We ran ωB97M-V without VV10//ωB97X-D3(BJ) on gaseous ZnMe(SMe) (name: (methanethiolato)(methyl)zinc) (remark: not checked against measurements) and found that its mean static electronic polarizability ⟨α⟩ is 11.1 Å^3.
We ran ωB97M-V without VV10//ωB97X-D3(BJ) on gaseous (SiH3)2O (name: disiloxane) (remark: not checked against measurements) and found that its mean static electronic polarizability ⟨α⟩ is 8.41 Å^3.
When gaseous SiMe3(O2CH) (name: (formato)trimethylsilane) is calculated with ωB97M-V without VV10//ωB97X-D3(BJ) (remark: not checked against measurements), the mean static electronic polarizability ⟨α⟩ is 12.0 Å^3.
We ran ωB97M-V without VV10//ωB97X-D3(BJ) on gaseous NiCl (name: nickel monochloride) (remark: not checked against measurements; an electronic state is unsure) and found that its mean static electronic polarizability ⟨α⟩ is 6.28 Å^3.
We ran ωB97M-V without VV10//ωB97X-D3(BJ) on gaseous WOF4 (name: tetrafluorooxotungsten) (remark: not checked against measurements) and found that its mean static electronic polarizability ⟨α⟩ is 6.35 Å^3.
When gaseous Mo(cod) (name: (1,5-cyclooctadiene)molybdenum) is calculated with ωB97M-V without VV10//ωB97X-D3(BJ) (remark: not checked against measurements), the mean static electronic polarizability ⟨α⟩ is 20.1 Å^3.
We ran ωB97M-V without VV10//ωB97X-D3(BJ) on gaseous SnCl2(NCMe) (name: (acetonitrile)dichlorotin) (remark: not checked against measurements) and found that its mean static electronic polarizability ⟨α⟩ is 14.6 Å^3.
We ran ωB97M-V without VV10//ωB97X-D3(BJ) on gaseous TaF2 (name: tantalum difluoride) (remark: not checked against measurements; a ground state's spin is unsure) and found that its mean static electronic polarizability ⟨α⟩ is 7.60 Å^3.